Computed values

- Rb2LiAlF6 (Fm-3m): r2SCAN0 average volume per atom 12.9 Å³/atom
- GdAuAl3 (P4/nmm, No. 129): r2SCAN meta-GGA formation energy -0.62 eV per atom